ScFeAl2 (space group P4/mmm)
functional: PBEsol
remark: doubtful: it relaxed to a cell whose proportions differ from the given one's by over 8%
heat of formation: -0.4 eV/atom

SrPS$_{4}$(110) surface (space group P-1), 10.8 Å thin film
functional: HSE12
electron affinity (EA): 3.1 eV

MnFe2F8 (space group I-42m), (110) surface, 10.0 Å film
functional: PBEsol
remark: not the ground state
density of states N(E) averaged over approximately E$_{F}$ ± 0.2 eV: 0.539 states/eV per atom
spin polarisation near the Fermi level: -78.54 %

Nb2Co3Sn, (10-10) film, about 9 Å thick (on the ordered crystal's own axes), with Pt for the outermost Co
functional: HSE03+SOC
electron work function: 4.6 eV

Al$_{2}$GaPAs$_{2}$ (space group C2/m)
functional: PBEsol
V/N: 18 Å³/atom

RuBaO$_{4}$F (space group C2/m)
functional: PBEsol+DMFT
largest screened d-shell local moment in the paramagnetic phase: 0.530 Bohr magnetons
largest instantaneous d-electron local moment: 1.716 Bohr magnetons

AlTa$_{5}$Si$_{2}$ (space group I4/mcm), neutral Ta-on-Al antisite, 32-atom cell, chemical potentials of the pure elements
functional: PBEsol
defect formation energy: 2.6 eV

HfLa$_{2}$SrO$_{6}$ (space group R3), neutral Sr vacancy, 40-atom cell, chemical potentials of the pure elements
functional: SCAN+rVV10
remark: doubtful: it includes the strain energy of another functional's geometry
defect formation energy: 9.1 eV

AuKC$_{2}$(110) surface (space group P4/mmm), 6.0 Å thin film
functional: HSE06
computed minimum vertical band gap: 3.338 eV

MoRu4Al3 (space group I4/mmm), (100) surface, 6.4 Å film
functional: PBEsol
electron work function: 4.9 eV

ZnAu$_{2}$MgBa, thin (100)-oriented layer, t ≈ 9 Å, outermost Au atoms replaced with Ag
functional: PBEsol
average distance from each atom to its closest neighbor: 2.800 Å
thickness between the outermost atoms: 6.556 Å
nearest-neighbour distance from a substitution site to the rest of the slab: 2.614 Å

SnGaZr$_{4}$C$_{2}$ (space group P-6m2)
functional: r²SCAN
lattice constant a: 3.356 Å
c-axis length: 14.38 Å